First-principles data

crystal	case	functional	remark	result
clean (0001) surface of ruthenium	Si atom (in ClSi; bonded to Cl, and to 3 Ru of the surface) of reacted SiH3Cl (split into ClSi (on Ru) and 3 × H (on Ru)), coverage = 0.99/nm2	r²SCAN ΔSCF on r²SCAN+rVV10 geometries	not checked against measurements; other products may be lower	core-level Si 2p3/2 binding-energy shift (relative to Si bonded to 3 H and Cl in gaseous SiH3Cl, after adding the adsorbate-free surface's work function) -3.24 eV; initial-state part of the Si 2p3/2 shift (relative to Si bonded to 3 H and Cl in gaseous SiH3Cl, after adding the adsorbate-free surface's work function) 0.59 eV; final-state (screening) part of the Si 2p3/2 shift (relative to Si bonded to 3 H and Cl in gaseous SiH3Cl, after adding the adsorbate-free surface's work function) -3.83 eV
amorphous mixed oxide of indium, gallium and zinc in the atomic proportions 1:3:2	O atom (bonded to 2 Ga and 1 Zn; 2.70 Å from the defect) at an O vacancy holding two H (charge +2; as one H on metal and a hydroxyl; the missing O was bonded to 1 In, 1 Ga and 2 Zn; nearest metals Ga at 1.7 Å, Zn at 2.1 Å, Zn at 2.3 Å, In at 2.8 Å and Ga at 3.5 Å)	HSE06 on r²SCAN geometries	such values missed their lab check; a learned potential made the glass	quadrupole coupling C_Q of ¹⁷O 5.16 MHz
shorted metal-ferroelectric-metal structure of Pca2_1 Hf0.5Zr0.5O2(001) with Mo(110) as top and bottom electrodes	8 cation planes thick, ordered alloy, bcc Mo strained to fit the film, abrupt single-domain model, polarization counted from cubic fluorite, with 1 O added for each outermost cation at its top interface, polarized away from the top interface	TASK on r²SCAN+rVV10 geometries	the same calculation in HSE06 missed its lab check	electron barrier (interface that the polarization points away from) 2.36 eV; electron barrier (interface that the polarization points toward) 1.70 eV; hole barrier (interface that the polarization points away from) 2.96 eV; hole barrier (interface that the polarization points toward) 3.62 eV
3R-molybdenum disulfide	Ta interstitial	r²SCAN+rVV10 with HSE06 band edges	a lower state may be missing; spin-orbit coupling matters here, and is left out; less sure for a partly filled d or f shell; may be too deep; only probably shallow	transition level above valence band (+1/0) 1.29 eV; transition level below conduction band (+1/0) 0.14 eV